Mo deposition via MoF6(g) + 3/4 Si2H6(g) → Mo(s) + 3/2 SiF4(g) + 9/4 H2(g) by optB88-vdW//rev-vdW-DF2 (remark: this method missed its lab check, putting depositions too far uphill) → electronic reaction energy ΔEr -6.26 eV, Gibbs reaction energy at 200 °C, all gases at 1 bar each -7.30 eV, Gibbs reaction energy at 300 °C, all gases at 1 bar each -7.50 eV, Gibbs reaction energy at 400 °C, all gases at 1 bar each -7.70 eV
reaction IrCl(CO)3(g) + 1/2 chd(g) → Ir(s) + 1/2 C6H6(g) + 3 CO(g) + HCl(g), chd: 1,3-cyclohexadiene by RPBE//rev-vdW-DF2 (remark: this method missed its lab check, putting depositions too far uphill) → electronic reaction energy ΔEr 1.90 eV, Gibbs reaction energy at 200 °C, all gases at 1 bar each -0.24 eV, Gibbs reaction energy at 300 °C, all gases at 1 bar each -0.64 eV, Gibbs reaction energy at 400 °C, all gases at 1 bar each -1.03 eV
reaction Rh(CH2CHCHCH2)Cp(g) + 1/2 CH3OH(g) → Rh(s) + CH2CHCHCH2(g) + 1/2 HCHO(g) + 5/2 C2H2(g) + 1/2 H2(g) by RPBE//rev-vdW-DF2 (remark: this method missed its lab check, putting depositions too far uphill) → electronic reaction energy ΔEr 5.17 eV, Gibbs reaction energy at 200 °C, all gases at 1 bar each 2.40 eV, Gibbs reaction energy at 300 °C, all gases at 1 bar each 1.89 eV, Gibbs reaction energy at 400 °C, all gases at 1 bar each 1.39 eV
reaction Ru(cod)(CO)3(g) + 8 HCOOH(g) → Ru(s) + 19 CO(g) + 14 H2(g), cod: 1,5-cyclooctadiene by r²SCAN+rVV10//rev-vdW-DF2 (remark: this method missed its lab check, putting depositions too far uphill) → electronic reaction energy ΔEr 24.66 eV, Gibbs reaction energy at 200 °C, all gases at 1 bar each 4.75 eV, Gibbs reaction energy at 300 °C, all gases at 1 bar each 1.40 eV, Gibbs reaction energy at 400 °C, all gases at 1 bar each -1.97 eV
reaction Ti(N(CH3)2)4(g) + Si2Cl6(g) + H2(g) → TiSi2(s) + 4 CH3NCH2(g) + 6 HCl(g) by r²SCAN+rVV10//rev-vdW-DF2 (remark: this method missed its lab check, putting depositions too far uphill) → electronic reaction energy ΔEr 10.17 eV, Gibbs reaction energy at 200 °C, all gases at 1 bar each 4.66 eV, Gibbs reaction energy at 300 °C, all gases at 1 bar each 3.66 eV, Gibbs reaction energy at 400 °C, all gases at 1 bar each 2.66 eV
reaction Sc(N(CH3)2)3(g) + 3/2 [AlCl3]2(g) + 3 H2(g) → Al3Sc(s) + 3 HCN(g) + 3 CH4(g) + 9 HCl(g) by optB88-vdW//rev-vdW-DF2 (remark: this method missed its lab check, putting depositions too far uphill) → electronic reaction energy ΔEr 14.60 eV, Gibbs reaction energy at 200 °C, all gases at 1 bar each 7.45 eV, Gibbs reaction energy at 300 °C, all gases at 1 bar each 6.11 eV, Gibbs reaction energy at 400 °C, all gases at 1 bar each 4.79 eV
conversion of Mo(PF3)6(g) + 2 SiHCl3(g) + 2 H2(g) into MoSi2(s) + 6 PF3(g) + 6 HCl(g) by optB88-vdW//rev-vdW-DF2 (remark: this method missed its lab check, putting depositions too far uphill) → electronic reaction energy ΔEr 6.77 eV, Gibbs reaction energy at 200 °C, all gases at 1 bar each 1.09 eV, Gibbs reaction energy at 300 °C, all gases at 1 bar each 0.00 eV, Gibbs reaction energy at 400 °C, all gases at 1 bar each -1.07 eV
reaction Co(CH2CHCH2)(CO)3(g) + 2 SiH3N(CH3)2(g) → CoSi2(s) + 2 CH3NCH2(g) + 3/2 C2H2(g) + 3 CO(g) + 5 H2(g) by optB88-vdW//rev-vdW-DF2 (remark: this method missed its lab check, putting depositions too far uphill) → electronic reaction energy ΔEr 7.28 eV, Gibbs reaction energy at 200 °C, all gases at 1 bar each 1.03 eV, Gibbs reaction energy at 300 °C, all gases at 1 bar each -0.08 eV, Gibbs reaction energy at 400 °C, all gases at 1 bar each -1.19 eV
reaction 2 Ru(chd)(CO)3(g) + 3/2 Si2H6(g) → Ru2Si3(s) + 2 C6H6(g) + 6 CO(g) + 13/2 H2(g), chd: 1,3-cyclohexadiene by rev-vdW-DF2 (remark: this method missed its lab check, putting depositions too far uphill) → electronic reaction energy ΔEr 1.44 eV, Gibbs reaction energy at 200 °C, all gases at 1 bar each -6.11 eV, Gibbs reaction energy at 300 °C, all gases at 1 bar each -7.48 eV, Gibbs reaction energy at 400 °C, all gases at 1 bar each -8.86 eV
reaction 3 IrH(PF3)4(g) + 5 SiH4(g) → Ir3Si5(s) + 12 PF3(g) + 23/2 H2(g) by optB88-vdW//rev-vdW-DF2 (remark: this method missed its lab check, putting depositions too far uphill) → electronic reaction energy ΔEr 0.78 eV, Gibbs reaction energy at 200 °C, all gases at 1 bar each -10.37 eV, Gibbs reaction energy at 300 °C, all gases at 1 bar each -12.45 eV, Gibbs reaction energy at 400 °C, all gases at 1 bar each -14.52 eV
the reaction 2/11 Ir(s) + Zn(C2H5)2(g) → 1/11 Ir2Zn11(s) + 3/2 C(s) + 5/2 CH4(g) by optB88-vdW//rev-vdW-DF2 (remark: this method missed its lab check, putting depositions too far uphill) → electronic reaction energy ΔEr -2.48 eV, Gibbs reaction energy at 200 °C, all gases at 1 bar each -3.25 eV, Gibbs reaction energy at 300 °C, all gases at 1 bar each -3.39 eV, Gibbs reaction energy at 400 °C, all gases at 1 bar each -3.52 eV
the reaction 4/3 AlH3(N(CH3)3)(g) + 1/2 [RhCl(CO)2]2(g) → RhAl(s) + 1/3 AlCl3(g) + 4/3 N(CH3)3(g) + 2 CO(g) + 2 H2(g) by RPBE//rev-vdW-DF2 (remark: this method missed its lab check, putting depositions too far uphill) → electronic reaction energy ΔEr -1.70 eV, Gibbs reaction energy at 200 °C, all gases at 1 bar each -4.23 eV, Gibbs reaction energy at 300 °C, all gases at 1 bar each -4.71 eV, Gibbs reaction energy at 400 °C, all gases at 1 bar each -5.19 eV
the reaction Al(CH3)3(g) + CoCl2(g) → CoAl(s) + 1/2 C2H6(g) + 2 CH3Cl(g) by optB88-vdW//rev-vdW-DF2 (remark: this method missed its lab check, putting depositions too far uphill) → electronic reaction energy ΔEr -2.32 eV, Gibbs reaction energy at 200 °C, all gases at 1 bar each -1.98 eV, Gibbs reaction energy at 300 °C, all gases at 1 bar each -1.93 eV, Gibbs reaction energy at 400 °C, all gases at 1 bar each -1.87 eV
the reaction Ti(CH3CH(CH3)O)4(g) + 5 Al(CH3)3(g) → TiAl(s) + 4 Al(CH3CH(CH3)O)(CH3)2(g) + 7/3 CH3CCH(g) + 35/6 H2(g) by r²SCAN+rVV10//rev-vdW-DF2 (remark: this method missed its lab check, putting depositions too far uphill) → electronic reaction energy ΔEr 7.40 eV, Gibbs reaction energy at 200 °C, all gases at 1 bar each 3.12 eV, Gibbs reaction energy at 300 °C, all gases at 1 bar each 2.42 eV, Gibbs reaction energy at 400 °C, all gases at 1 bar each 1.72 eV
reaction [NiCl2]2(g) + 4 SiH2Cl2(g) → Ni2Si(s) + 3 SiCl4(g) + 4 H2(g) by optB88-vdW//rev-vdW-DF2 (remark: this method missed its lab check, putting depositions too far uphill) → electronic reaction energy ΔEr -6.27 eV, Gibbs reaction energy at 200 °C, all gases at 1 bar each -6.59 eV, Gibbs reaction energy at 300 °C, all gases at 1 bar each -6.63 eV, Gibbs reaction energy at 400 °C, all gases at 1 bar each -6.67 eV
reaction Ti(N(CH3)2)2Cl2(g) + 13 AlH(CH3)2(g) → Al3Ti(s) + 2 Al(N(CH3)2)(CH3)2(g) + 6 Al(CH3)3(g) + 2 Al(CH3)2Cl(g) + 13/2 H2(g) by RPBE//rev-vdW-DF2 (remark: this method missed its lab check, putting depositions too far uphill) → electronic reaction energy ΔEr -6.29 eV, Gibbs reaction energy at 200 °C, all gases at 1 bar each -6.07 eV, Gibbs reaction energy at 300 °C, all gases at 1 bar each -6.09 eV, Gibbs reaction energy at 400 °C, all gases at 1 bar each -6.11 eV
reaction NiCp(NO)(g) + 2/3 Si3H8(g) → NiSi2(s) + CpH(g) + 13/6 H2(g) + NO(g) by r²SCAN+rVV10//rev-vdW-DF2 (remark: this method missed its lab check, putting depositions too far uphill) → electronic reaction energy ΔEr -0.73 eV, Gibbs reaction energy at 200 °C, all gases at 1 bar each -2.14 eV, Gibbs reaction energy at 300 °C, all gases at 1 bar each -2.41 eV, Gibbs reaction energy at 400 °C, all gases at 1 bar each -2.69 eV